Simulation summary

Q: What does r²SCAN give for LaY2Ir7Cu2 (space group R-3m)?
A: The mean Bader atomic volume of lanthanum is 19.6 Å^3, the mean Bader atomic volume of yttrium is 13.8 Å^3, the mean Bader atomic volume of iridium is 19.5 Å^3 and the mean Bader atomic volume of copper is 11.9 Å^3.

Task: estimate the r2SCAN+rVV10 result for Cs4Y3USe8 (space group R-3m).
Answer: mean Bader atomic volume of cesium 37.0 Å^3, mean Bader atomic volume of yttrium 15.6 Å^3, mean Bader atomic volume of uranium 22.7 Å^3 and mean Bader atomic volume of selenium 37.8 Å^3

Q: What does r²SCAN give for Sr2Ca2Ag15 (space group R-3m)?
A: The mean Bader atomic volume of strontium is 20.5 Å^3, the mean Bader atomic volume of calcium is 14.1 Å^3 and the mean Bader atomic volume of silver is 22.1 Å^3.

Q: What does r²SCAN give for AgCrZrS4 (space group P2/m)?
A: The mean Bader atomic volume of silver is 18.7 Å^3, the mean Bader atomic volume of chromium is 9.9 Å^3, the mean Bader atomic volume of zirconium is 12.1 Å^3 and the mean Bader atomic volume of sulfur is 25.5 Å^3.